{"formula": "hexagonal Ti3Se2Te4", "sg": "No. 187", "xc": "HSE06 hybrid DFT", "remark": "doubtful: it includes the strain energy of another functional's geometry", "E_f [eV atom⁻¹]": -0.9}
{"formula": "hexagonal UPdSn", "sg": "No. 194", "xc": "TASK", "total magnetic moment per atom [μB/atom]": 1.1}
{"formula": "tetragonal Sc3Fe2Cu", "sg": "No. 123", "xc": "DFT (PBEsol)", "average volume per atom [Å3/atom]": 15}
{"formula": "VPd2Au", "sg": "R-3m", "xc": "SCAN", "remark": "doubtful: it includes the strain energy of another functional's geometry", "energy per atom referenced to the P4/mmm structure [meV per atom]": 73.12}